DFT results

compound & space group & method & remark & result \\
\hline
Ca5O12P3 & P63/m & DFT-r2SCAN & - & mean Bader atomic volume of calcium 13.1 Å³; mean Bader atomic volume of phosphorus 2.8 Å³; mean Bader atomic volume of oxygen 15.0 Å³ \\
FrO8P2Sb & P-3 & DFT-HSE06 & - & calculated E_g 5.20 eV \\
CaCu2ZnAl & Imm2 & DFT-r2SCAN & - & absorption cross section per unit volume of a small sphere in water from 400 to 700 nm 28 μm²/μm³; absorption cross section per unit volume of a small sphere in water from 700 to 1350 nm 2.9 μm²/μm³ \\
rubidium tetraperoxotantalate & I-42m & DFT-r2SCAN & - & band gap pressure coefficient 66.6 meV/GPa; calculated ∂E_g/∂(ln V) -2.21 eV; calculated change in the smallest direct energy gap per unit volumetric strain -2.51 eV; hydrostatic bulk modulus 33.1 GPa \\
Si3Ti3V2 & P63/mcm & DFT-r2SCAN & - & heat of formation -0.80 eV/atom \\
CCa2Ge2Os2 & C2/m & DFT-r2SCAN & - & reflectance (λ = 450 nm) 42 %; reflectance (λ = 550 nm) 40 %; reflectance (λ = 633 nm) 36 %; reflectance (λ = 650 nm) 36 % \\
NiSi3Zr & Cmmm & DFT-r2SCAN & metallic, and in good metals electrons carry most of the heat & K/μ 1.56; longitudinal wave speed c_L 7.47 km s⁻¹; transverse sound velocity 4.39 km s⁻¹; mean sound velocity v_m 4.87 km s⁻¹; T_D 588 K; lower limit of lattice thermal conductivity 1.5 W/(m·K) \\
Nb2VZn & P4/mmm & DFT-r2SCAN & - & absorption cross section per unit volume of a small sphere in water from 400 to 700 nm 10 μm²/μm³; absorption cross section per unit volume of a small sphere in water from 700 to 1350 nm 3.9 μm²/μm³ \\
CoMnO6W & P-31c & r²SCAN+U & - & magnitude of e²qQ/h at the Mn site 3.57 MHz; highest NQR transition frequency for Mn 1.07 MHz; tungsten electric field gradient (V_zz) 15.0 ×10²¹ V/m²; W quadrupolar asymmetry parameter η_Q 0.00; oxygen electric field gradient (V_zz) 5.67 ×10²¹ V/m²; O quadrupolar asymmetry parameter η_Q 0.80 \\
ErGe6Mn6 & P6/mmm & DFT-r2SCAN & - & total magnetic moment μ_tot excluding 4f electrons 0.00 μB per formula unit \\
BaOs2Si2 & Fddd & DFT-r2SCAN & - & Ba 5p electron count per atom (filled states) 6.0; occupied Ba 5p band center relative to the Fermi level -13.10 eV; Os 5d electron count per atom (filled states) 7.4; occupied Os 5d band center relative to the Fermi level -2.45 eV; Si 3p electron count per atom (filled states) 2.9; occupied Si 3p band center relative to the Fermi level -3.43 eV \\
Cu2MnSnTe4 & I-42m & r²SCAN+rVV10 & - & mean Bader effective charge Q_B of Cu 0.21 e; mean Bader effective charge Q_B of Mn 0.93 e; mean Bader effective charge Q_B of Sn 0.77 e; mean Bader effective charge Q_B of Te -0.53 e \\